Simulation summary

Crystal  Symmetry  System  Theory  Remark  Result  experiment
monoclinic SrTaF7  No. 11  -  HSE06  -  calculated band-gap energy 7.97 eV  -
Mg7Pd2Ag  P3m1  (11-20) surface, 4.6 Å film  HSE06  doubtful  density of electronic states g(E) within roughly 0.2 eV on either side of the Fermi level 0.339 states/eV per atom  -
β-AgGaO2  -  (010) surface plane, 14.2-Å-thick slab  r2SCAN+rVV10+SOC  -  valence band maximum below the vacuum level 6.01 eV  -
theta-Al2O3  -  (100) surface plane, 11.5-Å-thick slab  LDA  doubtful: it includes the strain energy of another functional's geometry  surface energy σ 0.95 J m-2  Al2O3 (phase not stated): mean surface energy = 0.905 J/m² (polycrystal)
monoclinic Y3Sc2GaN6  No. 8  neutral antisite Sc on the Y sublattice (Sc_Y) (site 3 of 3), pure-element reservoirs, 36-atom supercell  HSE06  -  defect formation energy -0.39 eV  -
orthorhombic MnTe2  No. 63  neutral interstitial Te (Te_i), in the manganese-rich limit, using a cell of 24 atoms  vdW-DF2  doubtful: it includes the strain energy of another functional's geometry  defect formation energy 3.97 eV  -
rhombohedral SrAg6F8  No. 148  neutral Ag-site vacancy (V_Ag), pure-element reservoirs, 30-atom supercell  vdW-DF-cx  doubtful: it includes the strain energy of another functional's geometry  defect formation energy 0.88 eV  -
tetragonal Sr2Au3Zn4Sn  No. 115  Ba replacing Sr (Ba_Sr), with 25% barium  HSE06  -  density of electronic states g(E) within roughly 0.4 eV on either side of the Fermi level 0.401 states/eV per atom  -
tetragonal Li2BaAs2  No. 139  (100) surface plane, 6.7-Å-thick slab  TM  -  calculated band-gap energy 0.19 eV  -
tetragonal MgGa6Al  No. 123  neutral Mg-site vacancy (V_Mg), cell size N_atoms = 32  LDA  -  density of electronic states g(E) within roughly 0.4 eV on either side of the Fermi level 0.381 states/eV per atom  -
tetragonal YZn2Ga2  No. 129  neutral Ga-site vacancy (V_Ga) (4-fold site), cell size N_atoms = 30  GAM  -  density of electronic states g(E) within roughly 0.4 eV on either side of the Fermi level 0.338 states/eV per atom  -
Ca2GdO3  C2/m  Hf substituting for Ca, 1 in 8  HSE06  doubtful: the cell isn't fully relaxed  ΔE_sub 1.71 eV  -
VCdI4  -  neutral vanadium-site vacancy (v_V) in a sheet, cell size N_atoms = 36  HSE06  -  calculated occupied-unoccupied gap 1.344 eV; net spin magnetisation per cell 13 μ_B; largest local spin magnetic moment μ_spin 2.679 μ_B  -
tetragonal BaYCuNiO5  No. 99  neutral interstitial O (O_i), cell size N_atoms = 36  HSE06  -  density of electronic states g(E) within roughly 0.4 eV on either side of the Fermi level 0.172 states/eV per atom  -
cubic Nb3Cr  No. 225  Mn replacing Cr (Mn_Cr), 1 in every 8 substituted  HSE12s  -  density of electronic states g(E) within roughly 0.4 eV on either side of the Fermi level 0.913 states/eV per atom  -
Ir  -  (311) surface plane, 13.9-Å-thick slab  HSE03  -  electron work function 5.32 eV  Ir (Fm-3m): work function = 5.67 eV (one particular crystal face)
rhombohedral Sr5Ca3Ni2S12  No. 155  -  rSCAN  doubtful: it includes the strain energy of another functional's geometry  energy of mixing ΔE_mix (reference states: Ca4NiS6 and Sr4NiS6, both in space group R-3c) 21.04 meV/atom  -
monoclinic Sr2Zr3O8  No. 12  -  MACE-MPA-0 (machine-learned potential)  -  ΔHf -3.40 eV/atom  -
RhCu  P4/nmm  neutral Cu-on-Rh antisite, 32-atom cell, Rh-rich  rev-vdW-DF2  doubtful: it includes the strain energy of another functional's geometry  defect formation energy -0.02 eV  -
tetragonal Sc2Sb  No. 129  (101) surface plane, 11.0-Å-thick slab  HISS+SOC  -  density of electronic states g(E) within roughly 0.2 eV on either side of the Fermi level 0.648 states/eV per atom  -
orthorhombic Ga4AlPSb4  No. 44  (100) surface plane, 8.5-Å-thick slab  r2SCAN  -  calculated smallest direct gap 0.563 eV  -
Ba2MgAsSb  Cmc21  (100) surface, 7.1 Å film  PET-MAD-S 1.6 (machine-learned potential)  -  surface energy σ 0.80 J m-2  -
orthorhombic Sc7Ge2Te2  No. 44  -  PBEsol  -  density of electronic states g(E) within roughly 0.4 eV on either side of the Fermi level 1.021 states/eV per atom  -
Co2AlSi2  P-3m1  Sn substituting for Al, 1 in 9  PBEsol  -  ΔE_sub 1.96 eV  -
tetragonal CrMnAs  No. 129  vanadium replacing Mn, 1 in every 8 substituted  PBEsol  -  ΔE_sub -0.47 eV  -
tetragonal Fr2AgAuCl6  No. 139  (100) surface plane, 14.5-Å-thick slab  r2SCAN  -  electron affinity (EA) 5.25 eV  -
monoclinic ZnIn5Te8  No. 5  neutral Te-site vacancy (V_Te) (site 2 of 4), cell size N_atoms = 28  r2SCAN  -  density of electronic states g(E) within roughly 0.4 eV on either side of the Fermi level 0.066 states/eV per atom  -
tetragonal Rh4CuAl5  No. 123  -  HSE06  doubtful: it includes the strain energy of another functional's geometry  ΔHf -1.13 eV/atom  -
orthorhombic MgCdZnSe3  No. 44  Al replacing Zn (Al_Zn), 1 in every 5 substituted  r2SCAN  -  ΔE_sub 0.98 eV  -
hexagonal CaPd4Al6  No. 187  neutral interstitial Pd (Pd_i), pure-element reservoirs, 33-atom supercell  BEEF-vdW  doubtful: it includes the strain energy of another functional's geometry  defect formation energy 0.77 eV  -
triclinic Pb7SnSe8  No. 2  -  r2SCAN  -  cell parameter a 4.355 Å; unit-cell edge length b 9.739 Å; lattice constant c 11.53 Å  -
orthorhombic Ge3Si  No. 51  Pb replacing Ge (Pb_Ge) (site 3 of 3), 1 in every 24 substituted  MACE-MPA-0 (machine-learned potential)  -  ΔE_sub 1.07 eV  -